compound	system	functional	remark	ε(+1/0) − E$_{VBM}$, ZnO [eV]	(+1/0) charge transition level below the CBM of ZnO [eV]	thermodynamic transition level ε(+1/0) relative to the valence band maximum of amorphous Al$_{2}$O$_{3}$ [eV]	(+1/0) charge transition level below the CBM of amorphous Al$_{2}$O$_{3}$ [eV]
O vacancy in the interfacial region between an amorphous Al$_{2}$O$_{3}$ film and the ZnO(11$\bar{2}$0) substrate	0.6 Å deep in ZnO from interface 2, site coordinated by 1 Al and 3 Zn	hybrid DFT (HSE06)	one site in one model; a metastable level; this method missed its lab check	2.29	0.23	2.90	2.54